DFT results

1. the reaction cyclo[SiSiSi]* → SiSiSi* on Rh(111): rev-vdW-DF2 (remark: not checked against measurements; an adsorbate's atoms are at most weakly bonded to each other) ΔE_rxn (species adsorbed separately) 0.06 eV
2. BPSG dielectric containing three boron and two phosphorus atoms per 14 silicon atoms (represented by Si28B6P4O75), reaction P-O + HF → P-F + H-O of one molecule with one P-O bond, mean of representative bonds, n = 3: r2SCAN on r2SCAN+rVV10 geometries (remark: the same calculation in r2SCAN+rVV10 missed its lab check on reaction energies; the glass is a bond-switching model) energy of the product minus that of the free molecule plus the empty glass 0.04 eV
3. amorphous HfO2 with 6.7 OH/nm², reaction Hf(NMe2)4 → HfC8H24N4(H)* (in which the surface's O-H bond parts, with what it took from the surface in brackets; Hf(NMe2)4 = tetrakis(dimethylamido)hafnium) at a full inhibitor layer of ethanol (bound by EtOH + OH* → C2H5O* + H2O; 5.9 per nm²), 1.19 nm² of surface per supercell: ωB97M-V//r2SCAN+rVV10 (remark: not checked against measurements; a product has no bond to the surface, and might desorb; one patch of a glass that a learned potential made) ΔE, separated reactants → adsorbed products 0.70 eV
4. reaction Ir(cod)(Cp)* + O* → Ir(Cp)* + cyclo[CH(O)CH2CH2CHCHCH2CH2CH]* on Ir(111), cod: 1,5-cyclooctadiene: r2SCAN+rVV10//rev-vdW-DF2 (remark: this method puts whole depositions too far uphill) ΔE_rxn (species adsorbed separately) -2.18 eV
5. reaction MoCp(NO)* → Mo(NO)* + (Cp)* on Mo(321): RPBE//rev-vdW-DF2 (remark: this method puts whole depositions too far uphill; a ligand is bound by another atom than usual) ΔE_rxn (species adsorbed separately) -0.77 eV
6. surface step AlCl2* + NiCl2* → AlCl3* + NiCl* on the Al/Ni-terminated (110) face of NiAl: rev-vdW-DF2 (remark: this method puts whole depositions too far uphill) ΔE_rxn (species adsorbed separately) -0.11 eV
7. amorphous phase of Si3N4, reaction Si-N + NH3 → Si-NH2 + H-N of one molecule with one Si-N bond, single reaction site chosen for low ETS and low E_product, 1.65 Å bond, first shell of attacked Si: 4 N, of leaving N: 3 Si, θ at N = 118° and 132° relative to the bond: r2SCAN+rVV10 (remark: this method missed its lab check on reaction energies; a learned potential made the glass; the attacked bond doesn't fully break) energy of the product minus that of the free molecule plus the empty glass -0.29 eV
8. reaction MoF6* + SiH3* → MoF5* + SiH3F* on the Si-terminated tetragonal MoSi2(112) surface: RPBE//rev-vdW-DF2 (remark: this method puts whole depositions too far uphill) ΔE_rxn (species adsorbed separately) 0.28 eV
9. dimerized Si(100)-(2×1) surface saturated with one H atom per dimer atom, reaction SiMe3(NMe2) → SiMe3* + NMe2* (opening one of the surface's Si-Si bonds; SiMe3(NMe2) = (dimethylamino)trimethylsilane), 1.18 nm² of surface per supercell: HSE06-D3(BJ)//r2SCAN+rVV10 (remark: not checked against measurements) ΔE, separated reactants → adsorbed products -0.19 eV
10. reaction Al(C2H5)(Cp)* → Al(C2H5)* + (Cp)* on Al/Co-terminated CoAl(110): RPBE//rev-vdW-DF2 (remark: this method puts whole depositions too far uphill) ΔE_rxn (species adsorbed separately) -0.02 eV
11. otherwise H-covered Ge(110), reaction CH3* + H* → CH4(g) (recombinative desorption) at two bonded surface atoms (Ge-CH3 and Sn-H), 1.36 nm² cell: HSE06-D3(BJ)//r2SCAN+rVV10 with a CCSD(T) cluster correction (remark: not checked against measurements; the surface rearranged as it relaxed) energy change of reaction, final state = separated products 0.65 eV, surface reaction energy excluding product desorption 0.48 eV, energy needed to release the adsorbed product into the gas phase 0.17 eV
12. SiH3N(CH3)2* → SiH2N(CH3)2* + H* on the Si-terminated Mo5Si3(110) surface: optB88-vdW//rev-vdW-DF2 (remark: not checked against measurements) ΔE_rxn (species adsorbed separately) -0.73 eV
13. the reaction CH2NH* → CH2* + NH* on Si-terminated MnP-type RhSi(011) (axes b < a < c): RPBE//rev-vdW-DF2 (remark: not checked against measurements) ΔE_rxn (species adsorbed separately) 0.70 eV
14. AlN(10-10) with each topmost Al capped by one NH2 and each topmost N by one H, etch step *Al + *NH2 + HCl(g) → *Al-Cl + NH3(g) (HCl turning NH2 into NH3), simulation box with 0.93 nm² in-plane area: RPBE//r2SCAN+rVV10 (remark: not checked against measurements) reaction energy ΔEr (free reactants → free products) -0.86 eV, ΔE_rxn (separated reactants → separated products, best site found) -0.97 eV
15. *CH2NCH → *CH2NC + *H over Cu(111): r2SCAN+rVV10//rev-vdW-DF2 (remark: not checked against measurements) ΔE_rxn (species adsorbed separately) 0.01 eV
16. CH3CH(CH2)CH3(a) → CH3C(CH2)CH3(a) + H(a) on RhAl(110)-Al/Rh: rev-vdW-DF2 (remark: not checked against measurements) ΔE_rxn (species adsorbed separately) -0.41 eV